First-principles data

Ag3PtSc4 (No. 123) by r²SCAN => width of the photon-energy range with hyperbolic dispersion 0.00 eV, average interband ε₂ between 800 and 2500 nm 15
Ti2TeS2 (No. 11) by r²SCAN => ρλ along the worst axis 797 ×10⁻¹⁶ Ω m²
Ni3MoTe4 (P-43m) by r²SCAN => Te 5p orbital occupancy per atom 4.3, normalized first moment of the occupied Te 5p projected density of states about E_F -3.60 eV
Sn2RhBaGe (No. 107) by r²SCAN => average volume per atom 25 A^3/atom
delta-CsPbI3 (Pnma) by r2SCAN+rVV10 => Bader partial charge averaged over Cs sites 0.82 e, Bader partial charge averaged over Pb sites 1.01 e, Bader partial charge averaged over I sites -0.61 e
Pd9TaTi2 (No. 123) by r²SCAN => Bader partial charge averaged over Ti sites 1.53 e, Bader partial charge averaged over Ta sites 1.60 e, Bader partial charge averaged over Pd sites -0.52 e
BiRh3Ca2 (No. 166) by r²SCAN => shear modulus G 43.7 GPa, Young modulus 116 GPa, Poisson's ratio 0.32, density 8.36 g/cc, hydrostatic bulk modulus 109 GPa, universal anisotropy 0.71
NiTlF6 (No. 2) by r2SCAN+U => E_above_hull 22 meV/atom, density 6.10 g/cc, formation energy with SOC -1.897 eV per atom
AlFeMoLi (No. 216), iron-57 Mössbauer spectra by r²SCAN => iron isomer shift referenced to α-Fe foil -0.23 mm/s, ΔE_Q(Fe) 0.00 mm/s
AgBa4P (No. 123) by r²SCAN => magnetic moment 0.0 Bohr magnetons per atom
CaSe2 (No. 205) by r2SCAN+rVV10 => electric field gradient (EFG) V_zz at calcium nuclei 0.41 ×10²¹ V/m², Ca quadrupolar asymmetry parameter η_Q 0.00, size of the Ca NMR quadrupolar coupling C_Q 0.405 MHz, highest pure quadrupole resonance frequency of calcium 0.087 MHz, electric field gradient (EFG) V_zz at selenium nuclei 59.5 ×10²¹ V/m², Se quadrupolar asymmetry parameter η_Q 0.00
chalcopyrite GaAgSe2 by HSE06 => calculated energy gap 1.4 eV; vs measured: band gap 1.83 eV (chalcopyrite, 300 K)
AlSc4C2Sb (No. 187) by r²SCAN => Drude plasma energy ħΩ_p 4.38 eV, Fermi velocity v_F (rms) 6.79 ×10⁵ m/s, figure of merit ρ_0λ 20.7 ×10⁻¹⁶ Ω m², minimum plasma energy ħω_p 0.46 eV, ħω_p (max) 5.36 eV, resistivity × MFP along the best axis 14.0 ×10⁻¹⁶ Ω m²
Cr3NaSe3 (No. 176) by r²SCAN => heat of formation -0.8 eV per atom
BaIn2Br6 (R3) by r2SCAN+rVV10 => E_above_hull 21 meV/atom, atomization energy per atom 3.27 eV per atom, density 4.92 g/cc
Nb2Mo8Ga (C2/m) by r²SCAN => heat of formation 0.0 eV per atom
ε-Fe2N (P-31m) by r²SCAN => volume magnetization μ_0M 0.73 T, degree of spin polarisation at the Fermi energy -7 %; vs measured: Fe2N (ζ, Pbcn): saturation moment per atom 0.033 μB (0 K)
NaBaYBr6 (P-31c) by r2SCAN+rVV10 shifted to the HSE06 gap => direct absorption edge (α = 1 μm⁻¹) 5.69 eV, calculated excess of the optical onset over the energy gap 0.09 eV, direct absorption edge (α = 10 μm⁻¹) 5.77 eV, direct absorption coefficient at 589 nm 0.00 per μm, ideal PCE at 0.5 μm absorber thickness (direct transitions only) 0.0 %
Pt9V2Sc (No. 123) by r²SCAN => mean Sc Bader volume 9.1 Å³, mean V Bader volume 9.2 Å³, mean Pt Bader volume 17.1 Å³
GaCu3La2 (No. 69) by r²SCAN => ρλ along the worst axis 27.1 ×10⁻¹⁶ Ω m²
Pu2TlKCl8 (No. 10) by r2SCAN+rVV10 => E_above_hull 50 meV/atom, atomization energy per atom 4.01 eV per atom, density 5.03 g/cc
cotunnite (PbCl2) (Pnma) by r2SCAN+rVV10 shifted to the HSE06 gap => direct absorption edge (α = 1 μm⁻¹) 4.22 eV, calculated excess of the optical onset over the energy gap 0.25 eV, direct absorption edge (α = 10 μm⁻¹) 4.68 eV, direct absorption coefficient at 589 nm 0.00 per μm, ideal PCE at 0.5 μm absorber thickness (direct transitions only) 0.0 %
Ga5Zn6 (No. 12) by r²SCAN => closest Zn–Ga contact distance 2.55 angstrom
FeTaB2 (No. 62) by r²SCAN => heat of formation -0.6 eV per atom